YRh3Si2 (Imma), electrons by r²SCAN+SOC (remark: The undoped crystal's own electrons and holes change the coefficient by 10 μV/K or more up to 10²¹ per cm³ at 300 K, up to 10²¹ at 600 K and up to 10²¹ at 900 K, and the second set's often at heavier doping and lower temperature too. Those values, of which some even have their sign reversed, hang on the overlap, and on giving electrons and holes the same relaxation time) -> Seebeck coefficient S at T = 600 K and doping concentration 1e+18 cm⁻³ 14 μV K⁻¹, Seebeck coefficient S at T = 600 K and doping concentration 1e+19 cm⁻³ 14 μV K⁻¹, Seebeck coefficient S at T = 600 K and doping concentration 1e+20 cm⁻³ 13 μV K⁻¹, Seebeck coefficient S at T = 600 K and doping concentration 1e+21 cm⁻³ 3 μV K⁻¹